DFT results

With DFT-PBEsol, we obtain for Mn2FeAl3 (No. 123) (+1% (001) biaxial strain) a net moment of 0.0 μB per atom.

Calculations on CuFe2IO6 (No. 146) with DFT-r2SCAN (remark: not the ground state) yield a net moment of 1.0 μB per atom.

Calculations on FeCo2Ni (No. 119) with DFT-HSE06 yield a net moment of 1.9 μB per atom.

With PBEsol+SOC, we obtain for URh2Ga2 (No. 69) a net moment of 0.0 μB per atom.

With DFT-r2SCAN, we obtain for CrMn2 (No. 227) (constrained to the WMn2 lattice) (remark: doubtful) a net moment of 1.2 μB per atom.

Calculations on BaFePtP2 (No. 22) with TM yield a net moment of 0.0 μB per atom.

With DFT-PBEsol, we obtain for Sr3Cu2Fe2O5S2 (No. 139) (-1% (001) biaxial strain) a net moment of 0.5 μB per atom.

With r2SCAN+rVV10, we obtain for LuCr2AlO6 (R3) (on the lattice of ScCr2AlO6) a net moment of 0.6 μB per atom.